First-principles data

According to r2SCAN, monoclinic Al₂In₆N₅As₃ (space group Cm) has a density of states within about 0.4 eV of the Fermi level of 0.081 states/eV per atom.

At the r2SCAN level, monoclinic V₃Li₂NaO₆ (space group Cm) (cell parameters taken from NaLi₂Nb₃O₆) shows a mean distance to the nearest neighbour of 2.084 Å and a mean distance from the V site to its 6 nearest neighbours of 2.072 Å.